orthorhombic Mo3V5 in #65
functional: PBEsol
remark: without LO-TO splitting
highest-frequency Γ mode without LO–TO splitting: 316 cm^-1